[transition-state theory on r²SCAN+rVV10] amorphous Al₂O₃ film surface with an areal OH density of 7.2/nm², reaction C11H19O2* + H* → Hthd at a full inhibitor layer of 2,2,6,6-tetramethyl-3,5-heptanedione (enol) (bound by Hthd + OH* → C11H19O2* + H2O; 1.8 per nm²), simulation cell cross-section 1.11 nm² (remark: this method missed its lab check on layers' densities and losses; crowded by its periodic images; one patch of a glass that a learned potential made; the slab has a lower form): Arrhenius parameter Ea for the forward rate constant at 250 °C = 1.42 eV, log10(A/s⁻¹) for the forward reaction at 250 °C = 13.1, log10 of the forward rate constant in s⁻¹ at 250 °C = -0.6, log10 of the reverse rate constant in s⁻¹ at 250 °C = 12.3
[transition-state theory on HSE06-D3(BJ)//r²SCAN+rVV10] amorphous SiO₂ film surface with an areal OH density of 4.1/nm², reaction C5H13O2Si* + H* → C3H8 + C2H6O2Si* at a full inhibitor layer of trimethoxy(propyl)silane (bound by Si(nPr)(OMe)3 + H* → SiC5H13O2* + CH4O; 2.8 per nm²), simulation cell cross-section 1.45 nm² (remark: r2SCAN+rVV10 missed its lab check on layers' densities and losses; a higher saddle may lie on the way; one patch of a glass that a learned potential made; the slab has a lower form): Arrhenius parameter Ea for the forward rate constant at 250 °C = 2.56 eV, log10 of the forward rate constant in s⁻¹ at 250 °C = -12.1, log10 of the reverse rate constant in s⁻¹ at 250 °C = -21.4